First-principles data

Crystal & Case & Functional & Theoretical largest gap near E$_{F}$ [eV] & Theoretical E$_{LUMO}$ − E$_{HOMO}$ [eV] \\
\hline
cubic caesium calcium chloride & Na-on-Ca substitution (Na$_\text{Ca}$), 1-in-7 replacement & PBE+D3(BJ) & 5.593 & 0.000 \\